HfMoN (P4/nmm, tetragonal), (101) surface plane, slab thickness = 8.8 Å by MS-B86bl => theoretical E_gap 0.00 eV
CdZn2STe2 (Imm2, orthorhombic), (100) surface plane, slab thickness = 12.6 Å by HISS+SOC => theoretical E_gap 2.41 eV
BaAu2SnS4 (I222, orthorhombic) by DFT-HSE06 => theoretical E_gap 1.86 eV
Ir2RhAl8, (001) film, about 11 Å thick (on the ordered crystal's own axes), with Pt for the outermost Al by DFT-HSE06 => theoretical E_gap 0.00 eV
Cd3Zn3S2Se4 (Pm, monoclinic) by revPBE0 => theoretical E_gap 2.50 eV
Pt3TaTeSe7 (Pm), sheet, 1 layer by vdW-DF3-opt2 => theoretical E_gap 0.00 eV
Fe5Ga (C2/m), (110) surface, 10.4 Å film by HISS => theoretical E_gap 0.00 eV
SnGeSb4Te8 (C2/m, monoclinic) by HSE06@PBE => theoretical E_gap 0.51 eV
CoCl3 (R-3, rhombohedral), sheet, 3-layer-thick film by MVS => theoretical E_gap 1.54 eV
CuGaAl (P4/nmm, tetragonal), (100) surface plane, slab thickness = 4.1 Å by DFT-PBEsol => theoretical E_gap 0.00 eV
CoNi2 (Immm, orthorhombic), (001) surface plane, slab thickness = 11.0 Å by HISS => theoretical E_gap 0.00 eV
MnPt2Ni9 (P-3m1, trigonal), (0001) surface plane, slab thickness = 18.6 Å by DFT-PBEsol => theoretical E_gap 0.00 eV
Sr2Cu (Pnma, orthorhombic), (010) surface plane, slab thickness = 8.6 Å by HISS => theoretical E_gap 0.00 eV
Sc5Sb4S (I4/mmm, tetragonal), (110) surface plane, slab thickness = 5.7 Å by DFT-HSE06 => theoretical E_gap 0.00 eV
InSnSb (P3m1), (11-20) surface, 6.4 Å film by rMS-RPBEl => theoretical E_gap 0.00 eV
InSbSSe2 (P3m1), sheet, 1 layer by r2SCAN+D3(BJ) => theoretical E_gap 1.09 eV